Computed values

1. β-Ga2O3 in C2/m, N on O's site next to a vacancy of Ga, charge -1, spin 1/2, on the Ga site with 4 O at a mean 1.84 Å and the O site with 3 Ga at a mean 1.87 Å, about C1 symmetry, nucleus: Ga with 5 O at 1.92 to 2.01 Å and 1 N at 2.12 Å, part of the defect, 2.12 Å from the atom with the most spin: HSE (remark: this charge is never the stable one; the isotropic part lacks core polarization) gallium-69 contact hyperfine constant -51.6 MHz, dipolar hyperfine coupling T(⁶⁹Ga) (A∥ = A_iso + 2T) -0.48 MHz
2. wurtzite GaN in P63mc, #186, substitutional Ni on the Ga site, charge -1, spin 1, about C1 symmetry, nucleus: Ga with 4 N at 1.90 to 1.96 Å, 3.21 Å from the atom with the most spin: DD-PBE0 on HSE06 geometries (remark: the isotropic part lacks core polarization) gallium-69 contact hyperfine constant -10.3 MHz, dipolar hyperfine coupling T(⁶⁹Ga) (A∥ = A_iso + 2T) 0.64 MHz